Task: estimate the DFT-PBEsol result for ZnTiTaSi in Fmmm.
Answer: mean separation ⟨d⟩ between tantalum and its 12 closest neighbors 2.760 angstrom

Task: estimate the DFT-PBE result for Ta3TiSi4 in Fmmm.
Answer: mean separation ⟨d⟩ between tantalum and its 12 closest neighbors 2.836 angstrom

Task: estimate the DFT-PBEsol result for Sn2Mn3V2Ta in Amm2.
Answer: mean separation ⟨d⟩ between tantalum and its 12 closest neighbors 2.758 angstrom

Q: What does DFT-PBE give for AlCo8Ta3 in C2/m?
A: The mean separation ⟨d⟩ between tantalum and its 12 closest neighbors is 2.616 angstrom.